Calculations on monoclinic B2BaMgS6Sr in Cm, No. 8 with r2SCAN+D3(BJ) yield an electron effective mass of 0.79 electron masses.
Calculations on scheelite calcium tungstate with DFT-LDA yield a theoretical smallest direct gap of 4.175 eV.